First-principles data

crystal & case & theory & Bader charge of the reacting Ga atom at the transition state [e] & Bader charge of the reacting C atom at the transition state [e] \\
\hline
anatase TiO$_{2}$(001) ALD starting surface with 4.7 terminal hydroxyls (OH) per nm² & reaction O-H* + GaMe3 → O-GaMe2* + CH4 (first ligand exchange), slab model with a 1.28 nm² lateral cell & r²SCAN+rVV10 & 1.44 & -0.49 \\